Computed values

According to PET-OMat-S (machine-learned potential), Ga3AlPAs3 (Amm2) (remark: without LO-TO splitting) has a highest optical phonon frequency at Γ of 362 cm^-1. According to HSE06 hybrid DFT, LaRhGe (P4/nmm) has a wavenumber of the lowest-lying optical phonon at the Brillouin zone centre (negative if imaginary) of 99.30 cm^-1. At the PET-MAD-S 1.6 (machine-learned potential) level, In5N2P2As (R3m) (+0.8% biaxial strain in the (0001) plane) shows a volume per atom of 22 Å³ per atom. According to DFT-LDA, Ca3AlAsO3 (P6_3/mmc) has a volume per atom of 19 Å³ per atom.